First-principles data

Compound; System; Functional; Remark; NQCC C_Q for ¹⁷O [MHz]
a-InGaZnO₄ at a low density of 5.53 g/cm³; O atom (bonded to 2 Ga and 1 Zn at 1.85 to 1.99 Å), non-defective cell, melt-quench realization 1; LAK on r2SCAN geometries; "such values missed their lab check; a learned potential made the glass"; 4.41